First-principles data

LDA gives NiPtFe in #156 (biaxial ε_∥ = +2%, (0001) plane) a density of states within about 0.2 eV of the Fermi level of 0.971 states/eV per atom, a mean Fermi velocity of 3.623 10⁵ m/s, a spin polarisation near the Fermi level of -55.84 % and a largest spin moment on one atom of 2.729 μB.

r²SCAN predicts that hexagonal NiTe (uniaxial [0001] strain of -3%) has a density of states within about 0.2 eV of the Fermi level of 0.585 states/eV per atom.